{"formula": "SrCuBiSe3", "sg": "P21/m", "case": "(010) surface, 6.1 Å film", "xc": "optB88-vdW", "remark": "doubtful: it includes the strain energy of another functional's geometry", "surface energy [J/m²]": 0.7}
{"formula": "CoNi7", "sg": "P-6m2", "case": "neutral Ni vacancy (site 2 of 3), 24-atom cell", "xc": "DFT (PBEsol)", "density of states within about 0.4 eV of the Fermi level [states/eV per atom]": 1.481, "spin polarisation near the Fermi level [%]": -69.93, "net spin moment of the cell [μB]": 18.3, "largest spin moment on one atom [μB]": 1.844}
{"formula": "Ba₂PtPd₃Ga₄", "sg": "C222, no. 21", "case": "Cd-on-Pd substitution (5-fold site), 1-in-9 replacement", "xc": "r2SCAN-L", "remark": "doubtful: it includes the strain energy of another functional's geometry", "substitution energy [eV]": 0.9}
{"formula": "alpha-MoO₃", "sg": "Pnma, no. 62", "case": "Zr-on-Mo substitution, 25% Zr doping", "xc": "hybrid DFT (HSE06)", "calculated widest gap near the Fermi level [eV]": 1.911, "calculated gap between filled and empty levels [eV]": 1.911, "lab value": "undoped MoO3 (Pnma): optical gap = 3.05 eV (approximate)"}
{"formula": "CdSe", "sg": "Fm-3m, no. 225", "case": "Br-on-Se substitution, 1-in-16 replacement", "xc": "DFT (r2SCAN)", "calculated gap between filled and empty levels [eV]": 0.000}
{"formula": "Ge₈S₃Se₅", "sg": "Pm, no. 6", "case": "As-on-S substitution (site 2 of 3), 1-in-6 replacement", "xc": "DFT-LDA", "calculated widest gap near the Fermi level [eV]": 0.450, "calculated gap between filled and empty levels [eV]": 0.000}
{"formula": "InAl₃N₂P₂", "sg": "P3m1, no. 156", "xc": "HSEsol", "density of states within about 0.2 eV of the Fermi level [states/eV per atom]": 0.070}
{"formula": "YbNi₂Ge₂", "sg": "I4/mmm, no. 139", "xc": "hybrid DFT (HSE06)", "density of states within about 0.2 eV of the Fermi level [states/eV per atom]": 0.490}
{"formula": "HfFeGe", "sg": "P4/nmm, no. 129", "xc": "DFT (r2SCAN)", "formation energy [eV per atom]": -0.4}
{"formula": "Ba2Al3", "sg": "P-1", "case": "Hg substituting for Al (site 1 of 2), 1 in 18", "xc": "r2SCAN+SOC", "remark": "doubtful: it includes the strain energy of another functional's geometry", "substitution energy [eV]": -0.6}
{"formula": "B2 VRu", "sg": "Pm-3m", "case": "(110) surface, 8.4 Å film", "xc": "DFT (r2SCAN)", "mean distance to the nearest neighbour [Å]": 2.511, "distance between the film's outermost nuclei [Å]": 6.476, "shortest distance between two atoms [Å]": 2.431}
{"formula": "In8P3As5", "sg": "R3m", "case": "neutral O interstitial, 48-atom cell, from the pure elements", "xc": "DFT (PBEsol)", "formation energy [eV]": -1.5}
{"formula": "ScSe", "sg": "P63/mmc", "case": "(11-20) surface, 7.5 Å film", "xc": "DFT (r2SCAN)", "work function [eV]": 3.2}
{"formula": "Al₂AsSb", "sg": "R-3m, no. 166", "case": "Te-on-Sb substitution, 1-in-13 replacement", "xc": "AM05", "remark": "doubtful: it includes the strain energy of another functional's geometry", "substitution energy [eV]": -0.5}
{"formula": "Pb6Sn2Te3S5", "sg": "Cm", "xc": "PET-MAD-S 1.6 (machine-learned potential)", "remark": "doubtful: the cell and its end members may not have kept one structure", "energy of mixing from Pb3SnS4 and Pb3SnTe4 in the R-3m structure [meV/atom]": 38.70}
{"formula": "Fe₃PtNi₄", "sg": "Cmmm, no. 65", "xc": "DFT-LDA", "density of states within about 0.4 eV of the Fermi level [states/eV per atom]": 0.981, "spin polarisation near the Fermi level [%]": -45.66, "largest spin moment on one atom [μB]": 2.723}
{"formula": "CdSn2O2Br2", "sg": "C2/m", "case": "sheet, 2 layers", "xc": "rVV10", "ionization energy [eV]": 5.9}
{"formula": "CsLaIn2Br6", "sg": "R3", "case": "neutral Cs vacancy, 40-atom cell, from the pure elements", "xc": "hybrid DFT (HSE06)", "remark": "doubtful: it includes the strain energy of another functional's geometry", "formation energy [eV]": 3.5}
{"formula": "V₃C₂ (0001) surface", "sg": "R-3c, no. 167", "case": "film 9.1 angstroms in thickness", "xc": "DFT (r2SCAN)", "work function [eV]": 5.2}
{"formula": "AgRhF4", "sg": "Cmmm", "xc": "PBEsol+DMFT", "largest lasting moment of a d shell in the paramagnet [μB]": 0.031, "largest instantaneous moment of a d shell [μB]": 0.805}
{"formula": "Hf₃Rh₂In₃", "sg": "P31m, no. 157", "case": "neutral antisite Rh on the Hf sublattice, simulation box of 48 atoms", "xc": "AM05", "density of states within about 0.4 eV of the Fermi level [states/eV per atom]": 0.487}
{"formula": "MoAlN₂", "sg": "P3m1, no. 156", "xc": "OFR2", "density of states within about 0.2 eV of the Fermi level [states/eV per atom]": 0.750, "mean Fermi velocity [10⁵ m/s]": 2.304}
{"formula": "Cs₂ZrO₃", "sg": "Cmcm, no. 63", "case": "neutral O monovacancy (3-fold site), simulation box of 36 atoms", "xc": "revPBE0", "calculated widest gap near the Fermi level [eV]": 3.291, "calculated gap between filled and empty levels [eV]": 2.807}
{"formula": "HfZrTi2N4", "sg": "P4/mmm", "case": "neutral Hf vacancy, 32-atom cell, from the pure elements", "xc": "SevenNet-0 (machine-learned potential)", "formation energy [eV]": 3.7}
{"formula": "PbBi₂S₄", "sg": "R-3m, no. 166", "case": "neutral Bi monovacancy, simulation box of 28 atoms", "xc": "hybrid DFT (HSE06)", "remark": "doubtful: a missing or small moment may come from starting with too little spin, or none", "calculated gap between filled and empty levels [eV]": 0.000}
{"formula": "ScCr₂Ga₄", "sg": "I4/mmm, no. 139", "xc": "DFT-LDA", "magnetic moment [μB per atom]": 0.1}
{"formula": "Si₃Te₄", "sg": "C2/m, no. 12", "xc": "SevenNet-l3i5 (machine-learned potential)", "formation energy [eV per atom]": 0.2}
{"formula": "Mg₆RhIn₂", "sg": "P31m, no. 157", "case": "Al-on-In substitution, 1-in-12 replacement", "xc": "DFT (PBEsol)", "remark": "doubtful", "density of states within about 0.4 eV of the Fermi level [states/eV per atom]": 0.377}
{"formula": "In₈Te₂Se₃S₃", "case": "N-on-Se substitution (site 3 of 3) in a sheet, 1-in-6 replacement", "xc": "HSEsol", "calculated gap between filled and empty levels [eV]": 1.032, "net spin moment of the cell [μB]": 1, "largest spin moment on one atom [μB]": 0.667}
{"formula": "Pb₄SnS₃Se₂", "sg": "Imm2, no. 44", "case": "neutral antisite Sn on the S sublattice (site 3 of 3), supercell size: 30 atoms, reference: pure elements", "xc": "hybrid DFT (HSE06)", "remark": "doubtful: it includes the strain energy of another functional's geometry", "formation energy [eV]": 3.1}
{"formula": "HfZr₄N₅", "sg": "I4/mmm, no. 139", "xc": "HSE12s", "density of states within about 0.4 eV of the Fermi level [states/eV per atom]": 0.275}
{"formula": "AuAg₃", "sg": "I4/mmm, no. 139", "case": "Hg-on-Au substitution, 1-in-8 replacement", "xc": "AM05", "remark": "doubtful: it includes the strain energy of another functional's geometry", "substitution energy [eV]": 0.0}